First-principles data

Ti2InC MAX phase, In-site Ag (AgIn), 25% Ag substitution / DFT-r2SCAN / DOS near E_F (about ±0.4 eV): 0.455 states/eV per atom
A15 Nb3Pb, neutral Nb on the Pb site (NbPb), 32-site supercell / DFT-PBE / DOS near E_F (about ±0.4 eV): 1.006 states/eV per atom
Fe4AlGaO8 (F-43m) / DFT-PBEsol (remark: doubtful) / DOS near E_F (about ±0.4 eV): 0.399 states/eV per atom / degree of spin polarisation around E_F: -81.31 %
NbTiCN (I-4m2) / revPBE / DOS near E_F (about ±0.4 eV): 0.348 states/eV per atom
CuTi2S4 (I41/amd), Cu-site In (InCu), 1 in every 4 substituted / DFT-PBEsol / DOS near E_F (about ±0.4 eV): 0.561 states/eV per atom
WMoN2 (P3m1) / DFT-r2SCAN / DOS near E_F (about ±0.4 eV): 0.346 states/eV per atom
Ta3SiC4 (P-43m) / DFT-PBE / DOS near E_F (about ±0.4 eV): 0.531 states/eV per atom
Y2BiO2 (I4/mmm), O-site F (FO), -0.75% biaxial strain in the (001) plane (indexed on the ordered cell), 1 in 10 / DFT-PBEsol / DOS near E_F (about ±0.4 eV): 0.120 states/eV per atom
NaCl-type LaAs / RPBE / DOS near E_F (about ±0.4 eV): 0.162 states/eV per atom
Sn4Si4C5Ge3 (Pm), neutral Ge on the Si site (GeSi) (site 2 of 4), 32-site supercell / DFT-r2SCAN / DOS near E_F (about ±0.4 eV): 0.116 states/eV per atom
Si2GeC (P-4m2) / DFT-PBEsol / DOS near E_F (about ±0.4 eV): 0.198 states/eV per atom
Ba4TiFeTa2O12 (I4/mmm) / WC / DOS near E_F (about ±0.4 eV): 0.173 states/eV per atom / degree of spin polarisation around E_F: -85.22 % / largest atomic spin magnetic moment: 3.533 μ_B
PdCuSi2Ge2 (R3m) / DFT-PBE / DOS near E_F (about ±0.4 eV): 0.355 states/eV per atom
WSiC2 (P3m1) / rev-vdW-DF2 / DOS near E_F (about ±0.4 eV): 0.342 states/eV per atom
body-centered cubic V, substitutional Mn (Mn(V)), 1 in every 32 substituted / DFT-PBE / DOS near E_F (about ±0.4 eV): 1.552 states/eV per atom
Ti2Ag (I4/mmm), Pt substituting for Ag, 1 in 9 / DFT-PBEsol / DOS near E_F (about ±0.4 eV): 0.743 states/eV per atom
Rh3Co2Ni (R32) / WC / DOS near E_F (about ±0.4 eV): 1.266 states/eV per atom / degree of spin polarisation around E_F: -16.47 % / largest atomic spin magnetic moment: 1.866 μ_B
SiSn (P3m1), Sn-site Bi (BiSn) (site 1 of 3), 1 in every 12 substituted / DFT-r2SCAN (remark: doubtful) / DOS near E_F (about ±0.4 eV): 0.221 states/eV per atom
Ti8Mn4Be3Os (Pm-3m) / DFT-r2SCAN / DOS near E_F (about ±0.4 eV): 0.645 states/eV per atom
Hf4ZrCN4 (Cm) / DFT-PBEsol / DOS near E_F (about ±0.4 eV): 0.263 states/eV per atom
YB6 (Pm-3m), Zr substituting for Y, 1 in 4 / DFT (LDA) / DOS near E_F (about ±0.4 eV): 0.133 states/eV per atom
LaIr3B2 (P6/mmm), neutral vacant La site (VLa), 36-site supercell / DFT-r2SCAN / DOS near E_F (about ±0.4 eV): 0.358 states/eV per atom
1T-TaS2 / optB88-vdW / DOS near E_F (about ±0.4 eV): 0.485 states/eV per atom
Ta3Nb4VC2N6 (Cm) / DFT-r2SCAN / DOS near E_F (about ±0.4 eV): 0.348 states/eV per atom / excess enthalpy over a mechanical mixture of Cm Ta3Nb4VN8 and Cm Ta3Nb4VC8: -22.23 meV atom⁻¹